We ran HSE06 on Ni2SiSr (Pmmn) and found that its electronic density of states near the Fermi level (within about 0.4 eV) is 0.319 states/eV per atom.
When Cu substituting for Ni in HfNiP (P-6m2) (1 in 12) is calculated with HSE06, the electronic density of states near the Fermi level (within about 0.4 eV) is 0.375 states/eV per atom.
We ran LDA on antiperovskite Fe3NNi and found that its electronic density of states near the Fermi level (within about 0.4 eV) is 1.108 states/eV per atom, its spin polarisation near the Fermi level is -50.32 % and its largest local magnetic moment (spin contribution) is 2.315 μ_B.
We ran HSE12 on the neutral C vacancy (site 4 of 6) in C6NbTa3V2 (P3m1) (48-atom supercell) and found that its electronic density of states near the Fermi level (within about 0.4 eV) is 0.296 states/eV per atom.